Crystal; Space group; System; Functional; Remark; Result
porous organosilicate glass (SiCOH) with two methyl groups to three Si (modelled as Si27C18O45H54); -; one Kr atom, at one cell's lowest site, centred 2.85 Å from the nearest atom of the undisturbed glass, closest contact Kr to H 3.07 Å; r²SCAN+rVV10; "not checked against measurements; the glass is a bond-switching model"; "solution energy (relative to the free gas, negative if bound) -0.24 eV; zero-point energy correction to the solution energy 0.01 eV"
CuAl2; I4/mcm, No. 140; C bound to the Al vacancy, C coordinated by 4 Al, vacancy formation energy included, C from CH4 releasing H2, removed Al referenced to elemental Al; RPBE on rescaled r²SCAN geometries; not checked against measurements; "dissolution energy neglecting zero-point vibrations 3.63 eV; heat of solution with the ZPE correction calculated in r2SCAN 3.09 eV"
extra Cu atom in OSG (SiCOH) with a CH3:Si ratio of 1:3; -; q = 0, average of the lowest-energy sites of the cells; PBEsol on r²SCAN geometries; "not checked against measurements; the glass is a bond-switching model"; "solution energy referenced to bulk Cu 3.68 eV; insertion energy relative to an isolated Cu atom -0.40 eV"
ZrN; Fm-3m; interstitial W; r²SCAN; not checked against measurements; solution energy of W relative to bulk W 10.73 eV
an extra Ca atom in fluorosilicate glass (SiOF) with 7% F; -; charge +2, Fermi level at mid-gap, mean over cells' lowest sites; r²SCAN; "not checked against measurements; the glass is a bond-switching model"; "solution energy referenced to bulk Ca -1.95 eV; insertion energy relative to an isolated Ca atom -4.06 eV"
TiAl3; I4/mmm, No. 139; tin at the aluminum position, lowest-energy inequivalent site, rich limits bounded by the elemental phases or spontaneous vacancy formation, competing compounds not considered; PBEsol on r²SCAN geometries; not checked against measurements; "dissolution energy of Sn from bulk Sn (Ti-rich) -0.29 eV; dissolution energy of Sn from bulk Sn (Al-rich) 0.25 eV"
additional sodium atom in the amorphous Ru50Ta50 matrix; -; initially placed in the largest voids and relaxed, averaged over sites; r²SCAN; "not checked against measurements; a learned potential made the glass"; "solution energy referenced to bulk Na 2.75 eV; solution energy at the easiest hop's saddle against bulk Na 4.40 eV"
Ti2N; P42/mnm, No. 136; tin at the nitrogen position, element-rich limits at μi = μi(pure element) or where a vacancy formation energy reaches zero, other compounds neglected; r²SCAN; not checked against measurements; "dissolution energy of Sn from bulk Sn (Ti-rich) 5.23 eV; dissolution energy of Sn from bulk Sn (N-rich) 9.63 eV"
Fe; Im-3m, No. 229; N at a vacancy trap site, ferromagnetic state, 5-fold Fe-coordinated N, including the cost of creating the vacancy, NH3 as N source and H2 as by-product; PBEsol on rescaled RPBE geometries; not checked against measurements; "dissolution energy neglecting zero-point vibrations 2.45 eV; heat of solution with the ZPE correction calculated in RPBE 2.04 eV"
HfN; Fm-3m; interstitial Ti; optB86b-vdW on r²SCAN geometries; not checked against measurements; solution energy of Ti relative to bulk Ti 8.97 eV
a-SiO2; -; one Xe atom, energetically preferred site in one glass model, centered 3.23 Å from the nearest atom of the unperturbed network, closest approach Xe–O at 3.31 Å; r²SCAN+rVV10; "not checked against measurements; a learned potential made the glass"; "solution energy (relative to the free gas, negative if bound) -0.31 eV; zero-point energy correction to the solution energy 0.01 eV"
an extra Ru atom in amorphous Ta3N5; -; charge +1, Fermi level at mid-gap, mean over cells' lowest sites; PBEsol on r²SCAN geometries; "not checked against measurements; a learned potential made the glass; charge or spin leaves the guest in some cells; the glass settled further in some cells"; "solution energy referenced to bulk Ru -0.30 eV; insertion energy relative to an isolated Ru atom -8.06 eV"
a-AlN; -; one N2 molecule, energetically preferred site in one glass model, centered 1.93 Å from the nearest atom of the unperturbed network, closest approach N–Al at 2.11 Å; r²SCAN on r²SCAN+rVV10 geometries; "not checked against measurements; a learned potential made the glass; bonds of the glass change; for the intact gas, which may also react with the glass; the gas is partly an ion, which semilocal DFT favours"; solution energy (relative to the free gas, negative if bound) 2.12 eV
an extra Sn atom in amorphous SiO2; -; charge +2, Fermi level at mid-gap, mean over cells' lowest sites; HSE06 on r²SCAN geometries; "not checked against measurements; a learned potential made the glass"; insertion energy relative to an isolated Sn atom -0.61 eV
hydrogenated a-C containing 36 atom % H (C96H54 supercell); -; one CO molecule, energetically preferred site in one glass model, centered 2.64 Å from the nearest atom of the unperturbed network, closest approach O–H at 2.67 Å; r²SCAN on r²SCAN+rVV10 geometries; "not checked against measurements; the glass is a bond-switching model; for the intact gas, which may also react with the glass"; solution energy (relative to the free gas, negative if bound) -0.06 eV
an extra Ru atom in organosilicate glass (SiCOH) with CH2 as a quarter of its bridges; -; charge 0, mean over cells' lowest sites; r²SCAN+rVV10 on r²SCAN geometries; "not checked against measurements; the glass is a bond-switching model"; "solution energy referenced to bulk Ru 4.36 eV; insertion energy relative to an isolated Ru atom -2.31 eV"
amorphous SiO2 with one OH group to six Si (modelled as Si36O75H6); -; one Ar atom, at one cell's lowest site, centred 3.29 Å from the nearest atom of the undisturbed glass, closest contact Ar to O 3.30 Å; r²SCAN+rVV10; "not checked against measurements; the glass is a bond-switching model"; "solution energy (relative to the free gas, negative if bound) -0.26 eV; zero-point energy correction to the solution energy 0.01 eV"
Al3Sc; Pm-3m, No. 221; I bound to the Sc vacancy, I coordinated by 3 Sc and 9 Al, one Al displaced from its site onto the Sc sublattice, vacancy formation energy included, I referenced to I2 gas and removed Sc to elemental Sc; PBEsol on rescaled r²SCAN geometries; not checked against measurements; "dissolution energy neglecting zero-point vibrations 4.82 eV; heat of solution with the ZPE correction calculated in r2SCAN 4.83 eV"
Nb2N; P-31m, No. 162; hydrogen interstitial, ground-state site, H source gas: H2; RPBE on rescaled r²SCAN geometries; not checked against measurements; "dissolution energy neglecting zero-point vibrations 0.10 eV; heat of solution with the ZPE correction calculated in r2SCAN 0.11 eV"
TiSi2; Fddd; Mg on Si's site; PBEsol on r²SCAN geometries; not checked against measurements; Mg impurity formation energy, referenced to bulk Mg and bulk Si 1.90 eV
V2N; P-31m, No. 162; H bound to the V vacancy, H adjacent to 5 V and 2 N, including the cost of creating the V vacancy, relative to gas-phase H2 and pure vanadium; RPBE on rescaled r²SCAN geometries; not checked against measurements; "dissolution energy neglecting zero-point vibrations 2.39 eV; heat of solution with the ZPE correction calculated in r2SCAN 2.44 eV"
amorphous SiN:H containing 20 at.% hydrogen (modeled as Si44N62H26); -; one triplet O2 molecule, energetically preferred site in one glass model, centered 2.55 Å from the nearest atom of the unperturbed network, closest approach O–H at 2.61 Å; rev-vdW-DF2 on r²SCAN+rVV10 geometries; "not checked against measurements; the glass is a bond-switching model; the search can miss sites where the gas takes an electron or reacts"; solution energy (relative to the free gas, negative if bound) -0.32 eV
Ti2AlN; P63/mmc; interstitial Mo; PBEsol on r²SCAN geometries; "not checked against measurements; it pushes an atom of Al off its site"; solution energy of Mo relative to bulk Mo 3.45 eV
TaN; P-6m2, No. 187; F bound to the N vacancy, F coordination: 6 Ta + 8 N, incl. E_f of the N vacancy, μ_F from F2(g), μ_N from elemental N; RPBE on rescaled r²SCAN geometries; not checked against measurements; "dissolution energy neglecting zero-point vibrations 2.70 eV; heat of solution with the ZPE correction calculated in r2SCAN 2.73 eV"